First-principles data

pristine (111) facet of Al, ordered monolayer of the amine C12H27N (R-NH2 → RNH2*, R = dodecyl), 3.63 molecules per nm², 1 per cell; rev-vdW-DF2 (remark: not checked against measurements; a thicker slab binds a little more weakly); energy change per molecule on reaction of the gas with the uncoated surface (negative if energy is released): -1.68 eV; areal reaction energy ΔE/A (uncoated surface and gas as reference, ΔE < 0 favorable): -6.1 eV/nm²
GaF3(01-12) surface with one added formula unit of GaF3, ligand transfer F* + SiCl4 → Cl* + SiFCl3, which hands Cl to the added Ga atom (originally bonded to 6 F), 2.01 nm² cell; RPBE//r2SCAN+rVV10 (remark: not checked against measurements); initial-state adsorption energy E_ads (negative values indicate binding): 0.47 eV; ΔE_rxn (separated reactants → adsorbed products, before desorption): 0.93 eV; reaction energy ΔE = E(separated products) − E(separated reactants), lowest-energy surface structure found: -0.79 eV
N-doped tetragonal (P42/nmc) ZrO2 with N on 3.12% of anion sites and charge-compensating O vacancies on 1.56% of O sites, clamped to the polar phase's (111) plane at 0% biaxial strain, in its own lowest orientation, Zr32O61N2 cell; HSE06 on r2SCAN+rVV10 geometries (remark: not checked against measurements); calculated band gap (counting any defect levels): 4.99 eV
hydroxylated (001) face of monoclinic-phase HfO2 bearing 7.6 bridging OH groups per square nanometer, surface O atom (bonded to 2 Hf, and to Hf of the adsorbate; 0.1 Å below the adsorbate-free surface's top heavy atom; O-Hf 2.07 to 2.14 Å, O-adsorbate Hf 2.02 Å; one of 2 alike) beside the adsorbed product of the step O-H* + (O)2Hf(NEtMe)2* → (O)3Hf(NEtMe)* + HNEtMe (earlier: Hf(NEtMe)4 binds at O-H and loses NEtMe as HNEtMe, then the grafted group loses NEtMe as HNEtMe to another O-H), coverage 0.95 per nm²; PBEsol ΔSCF on r2SCAN+rVV10 geometries (remark: its lab check passed, but had no case like this; the product may have lower forms); binding energy Eb of the oxygen 1s level with respect to the vacuum level of the surface without adsorbates (calibrated to one measured line): 535.18 eV; O 1s binding energy shift relative to the substrate peak: -0.22 eV